Calculated properties

When FeVO4 (space group C2221) is calculated with a test of r2SCAN+U's magnetic order (no splitting calculated), the mean altermagnetic splitting in HSE06 is 0.000 eV.
When NiO (space group P63/mmc) is calculated with a study of an altermagnet's splitting in HSE06 (with r2SCAN+U's k-mesh correction) (remark: from a coarse k-mesh), the mean altermagnetic splitting in HSE06 is 0.100 eV.
We ran a test of r2SCAN+U's magnetic order (no splitting calculated) on MgTi2O4 (space group I41/a) and found that its mean altermagnetic splitting in HSE06 is 0.000 eV.
We ran a test of r2SCAN's magnetic order (no splitting calculated) on La2CuTiO6 (space group P21/c) and found that its mean altermagnetic splitting in HSE06 is 0.000 eV.
We ran a test of r2SCAN+U's magnetic order (no splitting calculated) on Mn3O2F4 (space group P42/mnm) and found that its mean altermagnetic splitting in HSE06 is 0.000 eV.
We ran a test of r2SCAN+U's magnetic order (no splitting calculated) on NaMo2O2(PO4)(P2O7) (space group P-1) and found that its mean altermagnetic splitting in HSE06 is 0.000 eV.
When LiNbO3-type FeInO3 (space group R3c) is calculated with a study of an altermagnet's splitting in HSE06 (with r2SCAN+U's k-mesh correction), the mean altermagnetic splitting in HSE06 is 0.037 eV.
We ran a study of an altermagnet's splitting in HSE06 (with r2SCAN+U's k-mesh correction) on Fe3V2SbO12 (space group Cc) (remark: from a coarse k-mesh) and found that its mean altermagnetic splitting in HSE06 is 0.098 eV.
We ran a study of an altermagnet's splitting in HSE06 (with r2SCAN's k-mesh correction) on MnCrVS3 (space group Cc) (remark: from a coarse k-mesh) and found that its mean altermagnetic splitting in HSE06 is 0.080 eV.
We ran a test of r2SCAN+U's magnetic order (no splitting calculated) on FeSbO3 (space group R3m) and found that its mean altermagnetic splitting in HSE06 is 0.000 eV.
When LiAgCoF6 (space group P42nm) is calculated with a study of an altermagnet's splitting in HSE06 (with r2SCAN's k-mesh correction) (remark: from a coarse k-mesh), the mean altermagnetic splitting in HSE06 is 0.052 eV.
When Cr3O5 (space group C2/c) is calculated with a test of r2SCAN+U's magnetic order (no splitting calculated), the mean altermagnetic splitting in HSE06 is 0.000 eV.
We ran a test of r2SCAN+U's magnetic order (no splitting calculated) on LiNiO2 (space group C2/m) and found that its mean altermagnetic splitting in HSE06 is 0.000 eV.
We ran a test of r2SCAN+U's magnetic order (no splitting calculated) on Ni2SiO4 olivine and found that its mean altermagnetic splitting in HSE06 is 0.000 eV.
When K2RuO4 (space group Pnma) is calculated with a test of r2SCAN's magnetic order (no splitting calculated), the mean altermagnetic splitting in HSE06 is 0.000 eV.
We ran a study of an altermagnet's splitting in HSE06 (with r2SCAN+U+rVV10's k-mesh correction) on MgMnF4 (space group I41md) and found that its mean altermagnetic splitting in HSE06 is 0.061 eV.